DFT results

crystal & symmetry & theory & result \\
\hline
orthorhombic Ti₂NbIr₅ & Pbam & r²SCAN & average atomic basin volume of titanium from Bader analysis 8.7 Å^3; average atomic basin volume of niobium from Bader analysis 12.0 Å^3; average atomic basin volume of iridium from Bader analysis 18.1 Å^3 \\
tetragonal MnCu₅Al₂ & P4/mmm & r²SCAN & average atomic basin volume of manganese from Bader analysis 11.6 Å^3; average atomic basin volume of copper from Bader analysis 14.6 Å^3; average atomic basin volume of aluminum from Bader analysis 7.8 Å^3 \\
RhIrPt2 & R3m & r²SCAN & average atomic basin volume of rhodium from Bader analysis 13.4 Å^3; average atomic basin volume of iridium from Bader analysis 14.6 Å^3; average atomic basin volume of platinum from Bader analysis 15.3 Å^3 \\
tetragonal ScFe₃Rh₄ & P4/mmm & r²SCAN & average atomic basin volume of scandium from Bader analysis 9.2 Å^3; average atomic basin volume of iron from Bader analysis 10.9 Å^3; average atomic basin volume of rhodium from Bader analysis 17.8 Å^3 \\
rhombohedral RaCo₂(AsO₄)₂ & R3̄ & r2SCAN+U & average atomic basin volume of radium from Bader analysis 28.7 Å^3; average atomic basin volume of cobalt from Bader analysis 8.8 Å^3; average atomic basin volume of arsenic from Bader analysis 7.7 Å^3; average atomic basin volume of oxygen from Bader analysis 14.4 Å^3 \\
orthorhombic CrPt₂Si₃ & Pmc2₁ & r²SCAN & average atomic basin volume of chromium from Bader analysis 10.3 Å^3; average atomic basin volume of platinum from Bader analysis 19.4 Å^3; average atomic basin volume of silicon from Bader analysis 11.4 Å^3 \\
Ca2PdAl12 & P4/nbm & r²SCAN & average atomic basin volume of calcium from Bader analysis 14.6 Å^3; average atomic basin volume of palladium from Bader analysis 34.1 Å^3; average atomic basin volume of aluminum from Bader analysis 19.0 Å^3 \\
tetragonal SrCaF₅ & P4/mmm & r²SCAN & average atomic basin volume of strontium from Bader analysis 15.2 Å^3; average atomic basin volume of calcium from Bader analysis 11.3 Å^3; average atomic basin volume of fluorine from Bader analysis 13.0 Å^3 \\
Ti3BBi & Cmcm & r²SCAN & average atomic basin volume of titanium from Bader analysis 12.0 Å^3; average atomic basin volume of boron from Bader analysis 16.6 Å^3; average atomic basin volume of bismuth from Bader analysis 30.9 Å^3 \\
orthorhombic Ca₃Ir₂As₃ & Cmcm & r²SCAN & average atomic basin volume of calcium from Bader analysis 13.7 Å^3; average atomic basin volume of iridium from Bader analysis 25.6 Å^3; average atomic basin volume of arsenic from Bader analysis 24.6 Å^3 \\
monoclinic Sr₃Ga₂Sb₄ & C2/c & r2SCAN+rVV10 & average atomic basin volume of strontium from Bader analysis 21.5 Å^3; average atomic basin volume of gallium from Bader analysis 20.2 Å^3; average atomic basin volume of antimony from Bader analysis 46.4 Å^3 \\
monoclinic FrHg₅Cl₁₁ & C2/m & r2SCAN+rVV10 & average atomic basin volume of francium from Bader analysis 38.7 Å^3; average atomic basin volume of mercury from Bader analysis 22.2 Å^3; average atomic basin volume of chlorine from Bader analysis 29.5 Å^3 \\
chalcopyrite CuInTe₂ & - & r2SCAN+rVV10 & average atomic basin volume of copper from Bader analysis 17.1 Å^3; average atomic basin volume of indium from Bader analysis 24.6 Å^3; average atomic basin volume of tellurium from Bader analysis 38.8 Å^3 \\
triclinic Ag₂AsPS₄ & P1 & r2SCAN+rVV10 & average atomic basin volume of silver from Bader analysis 21.9 Å^3; average atomic basin volume of arsenic from Bader analysis 20.6 Å^3; average atomic basin volume of phosphorus from Bader analysis 18.9 Å^3; average atomic basin volume of sulfur from Bader analysis 24.7 Å^3 \\
tetragonal Nb₄N₃ & - & r²SCAN & average atomic basin volume of niobium from Bader analysis 13.1 Å^3; average atomic basin volume of nitrogen from Bader analysis 10.3 Å^3 \\
tetragonal Mg₂Rh₄GaSn & P4/mmm & r²SCAN & average atomic basin volume of magnesium from Bader analysis 5.0 Å^3; average atomic basin volume of rhodium from Bader analysis 19.7 Å^3; average atomic basin volume of gallium from Bader analysis 12.5 Å^3; average atomic basin volume of tin from Bader analysis 16.1 Å^3 \\
monoclinic Bi₅Ru₂O₁₂ & C2/m & r²SCAN & average atomic basin volume of bismuth from Bader analysis 17.8 Å^3; average atomic basin volume of ruthenium from Bader analysis 10.4 Å^3; average atomic basin volume of oxygen from Bader analysis 13.6 Å^3 \\
YMgAg & P-62m & r²SCAN & average atomic basin volume of yttrium from Bader analysis 18.6 Å^3; average atomic basin volume of magnesium from Bader analysis 9.7 Å^3; average atomic basin volume of silver from Bader analysis 42.1 Å^3 \\
tetragonal ordered CaZn₂Sn₀.₅Ge₁.₅ & P4̄m2 & r²SCAN & average atomic basin volume of calcium from Bader analysis 14.9 Å^3; average atomic basin volume of zinc from Bader analysis 17.2 Å^3; average atomic basin volume of tin from Bader analysis 26.4 Å^3; average atomic basin volume of germanium from Bader analysis 25.4 Å^3 \\
monoclinic Sr₃MgAu₃ & C2/m & r²SCAN & average atomic basin volume of strontium from Bader analysis 21.8 Å^3; average atomic basin volume of magnesium from Bader analysis 9.6 Å^3; average atomic basin volume of gold from Bader analysis 41.5 Å^3 \\
monoclinic K₂CeMnO₄ & P2/m & r2SCAN+U & average atomic basin volume of potassium from Bader analysis 18.1 Å^3; average atomic basin volume of cerium from Bader analysis 15.8 Å^3; average atomic basin volume of manganese from Bader analysis 11.2 Å^3; average atomic basin volume of oxygen from Bader analysis 15.2 Å^3 \\
monoclinic CrMnZn₂ & Pm & r²SCAN & average atomic basin volume of chromium from Bader analysis 13.3 Å^3; average atomic basin volume of manganese from Bader analysis 13.7 Å^3; average atomic basin volume of zinc from Bader analysis 14.7 Å^3 \\
chalcopyrite MgSiN₂ & - & r²SCAN & average atomic basin volume of magnesium from Bader analysis 5.2 Å^3; average atomic basin volume of silicon from Bader analysis 3.2 Å^3; average atomic basin volume of nitrogen from Bader analysis 16.9 Å^3 \\
orthorhombic TiPdSb & Pnma & r²SCAN & average atomic basin volume of titanium from Bader analysis 12.1 Å^3; average atomic basin volume of palladium from Bader analysis 19.0 Å^3; average atomic basin volume of antimony from Bader analysis 24.0 Å^3 \\
monoclinic Ba₂Pd₆InSn & C2/m & r²SCAN & average atomic basin volume of barium from Bader analysis 27.7 Å^3; average atomic basin volume of palladium from Bader analysis 23.2 Å^3; average atomic basin volume of indium from Bader analysis 21.9 Å^3; average atomic basin volume of tin from Bader analysis 22.9 Å^3 \\
monoclinic Ta₃Nb₆Rh & P2₁/m & r²SCAN & average atomic basin volume of tantalum from Bader analysis 18.4 Å^3; average atomic basin volume of niobium from Bader analysis 16.7 Å^3; average atomic basin volume of rhodium from Bader analysis 20.3 Å^3 \\
rhombohedral NaCa₃SbO₆ & R3̄c & r²SCAN & average atomic basin volume of sodium from Bader analysis 7.6 Å^3; average atomic basin volume of calcium from Bader analysis 12.1 Å^3; average atomic basin volume of antimony from Bader analysis 8.7 Å^3; average atomic basin volume of oxygen from Bader analysis 15.0 Å^3 \\
hexagonal LaSF & P6̄m2 & r²SCAN & average atomic basin volume of lanthanum from Bader analysis 19.2 Å^3; average atomic basin volume of sulfur from Bader analysis 28.7 Å^3; average atomic basin volume of fluorine from Bader analysis 11.8 Å^3 \\
tetragonal Mg₅PdIn₄ & P4/mmm & r²SCAN & average atomic basin volume of magnesium from Bader analysis 7.5 Å^3; average atomic basin volume of palladium from Bader analysis 30.6 Å^3; average atomic basin volume of indium from Bader analysis 36.1 Å^3 \\
YMg2Rh4Sn & R-3m & r²SCAN & average atomic basin volume of yttrium from Bader analysis 13.3 Å^3; average atomic basin volume of magnesium from Bader analysis 5.4 Å^3; average atomic basin volume of rhodium from Bader analysis 22.6 Å^3; average atomic basin volume of tin from Bader analysis 16.8 Å^3 \\
Zr2Ti5NbCo2 & P4/mbm & r²SCAN & average atomic basin volume of zirconium from Bader analysis 19.9 Å^3; average atomic basin volume of titanium from Bader analysis 12.9 Å^3; average atomic basin volume of niobium from Bader analysis 26.2 Å^3; average atomic basin volume of cobalt from Bader analysis 20.0 Å^3 \\
tetragonal SrScIn₂ & P4/mmm & r²SCAN & average atomic basin volume of strontium from Bader analysis 21.2 Å^3; average atomic basin volume of scandium from Bader analysis 14.1 Å^3; average atomic basin volume of indium from Bader analysis 37.0 Å^3 \\